DFT (PBEsol) run on ordered Ga₀.₅Al₀.₅N in #156, +3% biaxial strain in the (0001) plane, other dimensions held finished: E_strained − E_unstrained = 28.02 meV atom⁻¹, avg. in-plane stress (+ = tension) = 13.01 GPa
DFT (PBEsol) run on WVHfC₂ in #160 finished: ab-plane ρ × λ = 15.48 10⁻¹⁶ Ω m², bulk resistivity × MFP, c direction = 15.53 10⁻¹⁶ Ω m², polycrystalline Poisson's ratio ν (Hill average) = 0.245, longitudinal wave velocity of the polycrystalline aggregate = 6.119 km/s, transverse sound velocity vt of the polycrystalline aggregate = 3.554 km/s, elastic Debye temperature θD = 515.7 K
PET-MAD-S 1.6 (machine-learned potential) run on TaNb₂CN₂ in #156 finished: ΔHf = -1.08 eV/atom
r2SCAN meta-GGA run on LiLaGe in #186 (remark: doubtful) finished: DOS within ~0.2 eV of EF = 0.077 states/eV per atom